Computed values

Task: estimate the ωB97M-V/SMD//B3LYP-D4 with no outer waters result for the aqueous species SbF3(OH)3⁻ (octahedral, spin multiplicity 1).
Answer: intrinsic atomic orbital charge on Sb 2.52 e, mean intrinsic atomic orbital charge per F ligand -0.65 e, mean intrinsic atomic orbital charge per hydroxide ligand -0.52 e and intrinsic atomic orbital charge on the most positive H 0.407 e

Q: What does ωB97M-V/SMD//B3LYP-D4 with no outer waters give for aqueous [Sb(H2SiO4)(OH)2(H2O)]⁻ (seesaw, singlet, ligand bound by 1 O, protonated at O ×2; ligand, in any protonation state: silicate)?
A: The intrinsic atomic orbital charge on Sb is 1.61 e, the intrinsic atomic orbital charge on the H2SiO4 ligand is -1.42 e, the mean intrinsic atomic orbital charge per hydroxide ligand is -0.57 e, the intrinsic atomic orbital charge on the water ligand is -0.05 e and the intrinsic atomic orbital charge on the most positive H is 0.409 e.

Task: estimate the ωB97M-V/SMD//B3LYP-D4 with no outer waters result for the aqueous species Sb(OH)6⁻ (octahedral, spin multiplicity 1).
Answer: intrinsic atomic orbital charge on Sb 2.39 e, mean intrinsic atomic orbital charge per hydroxide ligand -0.56 e and intrinsic atomic orbital charge on the most positive H 0.393 e

Q: What does ωB97M-V/SMD//B3LYP-D4 with no outer waters give for aqueous [SbCl3(OH)2]²⁻ (distorted square pyramidal, singlet)?
A: The intrinsic atomic orbital charge on Sb is 1.40 e, the mean intrinsic atomic orbital charge per Cl ligand is -0.74 e, the mean intrinsic atomic orbital charge per hydroxide ligand is -0.58 e and the intrinsic atomic orbital charge on the most positive H is 0.380 e.